Calculated properties

gaseous ZnEt(SiMe3), name: ethyl(trimethylsilyl)zinc; G0W0@ωB97X-D3(BJ)//ωB97X-D3(BJ) (remark: not checked against measurements); binding energy of occupied level 14 (counted from the highest, with levels of like energy grouped): 21.8 eV; binding energy of occupied level 15 (counted from the highest, with levels of like energy grouped): 22.7 eV; binding energy of occupied level 16 (counted from the highest, with levels of like energy grouped): 23.5 eV